Calculated properties

formula	system	functional	remark	result
clean (0001) facet of Ru	reaction CoCp(CO)2 → C7H4CoO2* + H* (by C-H scission; CoCp(CO)2 = dicarbonyl(cyclopentadienyl)cobalt), cell footprint 1.01 nm²	RPBE//r²SCAN+rVV10	not checked against measurements	reaction energy from the separated reactants to the adsorbed products -0.94 eV
hydroxylated ZrO2(-111) in the monoclinic phase, with 4.5 bridging OH/nm²	reaction O-H* + Mo(NtBu)2(NMe2)2 → O-Mo(NtBu)2(NMe2)* + HNMe2 (Mo(NtBu)2(NMe2)2 = bis(tert-butylimido)bis(dimethylamido)molybdenum), A = 1.33 nm², P = 10 Pa	transition-state theory on rev-vdW-DF2//r²SCAN+rVV10	this method missed its lab check on sticking probabilities; a lower path may exist; includes a rearrangement of the surface	log10 of the site-normalised net rate (s⁻¹) at 150 °C, parallel reactions not considered 4.0; log10 of the site-normalised net rate (s⁻¹) at 250 °C, parallel reactions not considered 2.3; log10 of the site-normalised net rate (s⁻¹) at 350 °C, parallel reactions not considered 0.8; log10 of the site-normalised net rate (s⁻¹) at 450 °C, parallel reactions not considered -0.3